Formula, Symmetry, Case, Functional, Remark, Result
SrCaAg2F8, No. 97, -, DFT (PBEsol), "doubtful: a missing or small moment may come from starting with too little spin, or none", density of states N(E) averaged over approximately EF ± 0.4 eV 0.443 states/eV per atom
BaLiBi, No. 194, -, sX-LDA, -, calculated band gap Eg 0.73 eV
wurtzite aluminum monophosphide, -, -, DFT (PBEsol), -, conduction-band effective mass 0.32 mₑ
Lu2SSe2, No. 71, +2% axial strain in the [001] direction, mTASK, -, orientationally averaged effective hole mass (harmonic average) 0.443 mₑ
TiSn2Te6, No. 148, -, OFR2, -, density of states N(E) averaged over approximately EF ± 0.2 eV 0.728 states/eV per atom
sodium titanium disulfide (NaTiS2), No. 164, -, DFT (LDA), -, density of states N(E) averaged over approximately EF ± 0.2 eV 0.638 states/eV per atom; Fermi velocity averaged over the Fermi surface 2.990 10⁵ m/s
IrRh2Fe3Co2, No. 69, -, DFT (PBEsol), -, volume per atom 12.0 Å3/atom
wadsleyite (Mg2SiO4), Imma, +1.2% biaxial strain in the (001) plane, rigid-ion Morse (force field), -, strain energy per atom 2.655 meV atom⁻¹; mean in-plane stress (negative in compression) 3.508 GPa